DFT results

DFT-PBE gives the zirconium niobium nitride ZrNbN2 (P4/mmm) (-4.5% biaxial strain in (001), no Poisson relaxation) an electronic density of states near the Fermi level (within about 0.2 eV) of 0.357 states/eV per atom and a mean carrier speed at the Fermi energy of 9.622 10⁵ m/s.